DFT results

Q: What does AM05 give for phosphorus-site arsenic (next to 2 Al, 1 Ga and 1 P) in AlGaP2 (C2/m) (1-in-16 replacement) (remark: doubtful: it includes the strain energy of another functional's geometry)?
A: The substitutional energy is 0.27 eV.

Task: estimate the DFT (LDA) result for Se substituting for I in ZrVI6 (P-31m) (1 in 18) (remark: not the ground state; doubtful: it includes the strain energy of another functional's geometry).
Answer: substitutional energy 0.81 eV

Task: estimate the vdW-DF3-opt2 result for zirconium-site hafnium (site 3 of 3) in AlRu6Zr5 (C2/m) (1-in-10 replacement) (remark: doubtful: it includes the strain energy of another functional's geometry).
Answer: substitutional energy -0.30 eV

Task: estimate the AM05 result for gold-site cadmium in AuBe12 (I4/mmm) (1-in-4 replacement) (remark: doubtful: it includes the strain energy of another functional's geometry).
Answer: substitutional energy 1.39 eV

Q: What does DFT (r2SCAN) give for scandium-site strontium in AlB2-type B2Sc (P6/mmm) (1-in-8 replacement)?
A: The substitutional energy is 4.84 eV.

Q: What does DFT (PBEsol) give for ruthenium-site manganese in Al4Pt2RhRu (P4mm) (1-in-4 replacement)?
A: The substitutional energy is 1.37 eV.

Q: What does hybrid DFT (HSE06) give for radium-site cesium in As3Ra (C2/m) (1-in-8 replacement) (remark: doubtful: it includes the strain energy of another functional's geometry)?
A: The substitutional energy is 1.70 eV.

Q: What does DFT (PBEsol) give for iron-site aluminum in FeV3 (Pm-3n) (1-in-8 replacement)?
A: The substitutional energy is 0.27 eV.

Task: estimate the DFT (r2SCAN) result for scandium-site lutetium (14-fold site) in Pd2PtSc4Zn (R-3m) (1-in-16 replacement).
Answer: substitutional energy 0.00 eV

Q: What does DFT (r2SCAN) give for Mn substituting for Cr in Sc2CrH6 (Fm-3m) (1 in 4)?
A: The substitutional energy is -0.33 eV.

Q: What does vdW-DF-C09 give for tellurium-site bismuth (next to 1 Al) in AlLaTe2 (Pm) (1-in-12 replacement) (remark: doubtful: it includes the strain energy of another functional's geometry)?
A: The substitutional energy is 1.74 eV.

Task: estimate the r2SCAN-L result for platinum-site silver (next to 3 Ca, 4 Pt, 3 Sn and 1 Y) in CaPt4Sn2Y (P-6m2) (1-in-16 replacement) (remark: doubtful: it includes the strain energy of another functional's geometry).
Answer: substitutional energy 0.98 eV

Q: What does MS-PBEl give for P substituting for C (next to 4 Si) in GeSi5C2 (P3m1) (1 in 8) (remark: doubtful: it includes the strain energy of another functional's geometry)?
A: The substitutional energy is -0.77 eV.

Task: estimate the rVV10 result for zirconium-site titanium in SiZr2 (I4/mcm) (1-in-16 replacement) (remark: doubtful: it includes the strain energy of another functional's geometry).
Answer: substitutional energy 0.43 eV

Q: What does hybrid DFT (HSE06) give for tantalum-site bismuth in double perovskite AlO6Sr2Ta (1-in-4 replacement) (remark: doubtful: it includes the strain energy of another functional's geometry)?
A: The substitutional energy is 9.19 eV.

Task: estimate the hybrid DFT (HSE06) result for Pd substituting for Rh (site 2 of 3) in La2Rh4AgAs3 (C222) (1 in 12).
Answer: substitutional energy 0.53 eV

Task: estimate the BEEF-vdW result for aluminum-site lead in AlMn (P4/mmm) (1-in-16 replacement) (remark: doubtful: it includes the strain energy of another functional's geometry).
Answer: substitutional energy 2.80 eV

Q: What does DFT (r2SCAN) give for iridium-site manganese in Ir3Y2Zn (R-3m) (1-in-12 replacement)?
A: The substitutional energy is 0.65 eV.

Q: What does DFT (LDA) give for aluminum-site cadmium (site 2 of 3) in Al3AsP2 (Cmc2_1) (1-in-36 replacement) (remark: doubtful: it includes the strain energy of another functional's geometry)?
A: The substitutional energy is 1.90 eV.

Q: What does DFT (PBEsol) give for Ga substituting for Cd (next to 4 S) in Mg2Cd3S4Te (I-4m2) (1 in 15)?
A: The substitutional energy is 0.92 eV.

Q: What does hybrid DFT (HSE06) give for boron-site zinc in B2O6PtSr (R-3) (1-in-8 replacement)?
A: The substitutional energy is 5.96 eV.

Q: What does PET-OMat-S (machine-learned potential) give for platinum-site palladium (next to 8 Ni and 4 Pt) in Ni5Pt3 (Cmmm) (1-in-12 replacement)?
A: The substitutional energy is 0.21 eV.

Q: What does DFT (r2SCAN) give for indium-site silicon (site 2 of 2) in Al3GaIn2P6 (Pm) (1-in-4 replacement)?
A: The substitutional energy is 1.32 eV.

Q: What does DFT (PBEsol) give for molybdenum-site gallium in A15 Mo3Si (1-in-24 replacement)?
A: The substitutional energy is 1.60 eV.

Q: What does OFR2 give for indium-site gallium in Ag3InMg4 (P4/mmm) (1-in-4 replacement) (remark: doubtful: it includes the strain energy of another functional's geometry)?
A: The substitutional energy is -0.05 eV.

Task: estimate the DFT (PBEsol) result for mercury-site rhenium in wurtzite-stannite Cu2HgS4Si (1-in-4 replacement) (remark: doubtful: the cell isn't fully relaxed).
Answer: substitutional energy 3.14 eV

Q: What does DFT (r2SCAN) give for As substituting for Sn (site 2 of 4) in Si6CSn4Ge (P1) (1 in 12)?
A: The substitutional energy is 0.36 eV.

Q: What does hybrid DFT (HSE06) give for magnesium-site cadmium in AgAu9Mg2 (P4/mmm) (1-in-4 replacement)?
A: The substitutional energy is 0.98 eV.

Task: estimate the vdW-DF-C09 result for tin-site bismuth in suredaite (PbS3Sn) (1-in-8 replacement) (remark: doubtful: it includes the strain energy of another functional's geometry).
Answer: substitutional energy 1.13 eV

Task: estimate the revTPSS result for silicon-site iron in low quartz (O2Si) (1-in-9 replacement) (remark: doubtful: it includes the strain energy of another functional's geometry).
Answer: substitutional energy 6.79 eV

Task: estimate the PET-OMat-S (machine-learned potential) result for Mo substituting for Ta in TaNbAl2 (P4/mmm) (1 in 8).
Answer: substitutional energy 0.40 eV

Task: estimate the DFT (r2SCAN) result for indium-site gallium (site 1 of 2) in CuInS5Zn3 (P1) (1-in-4 replacement).
Answer: substitutional energy -0.20 eV